- Y5Sc4In4 (space group I4/m), (101) face, thickness t = 4.4 Å: r2SCAN+D3(BJ) work function φ 2.6 eV
- Ga4AlP5 (space group R3m): PBEsol polycrystalline transverse sound velocity 3.689 km/s, Debye temperature derived from elastic moduli 448.0 K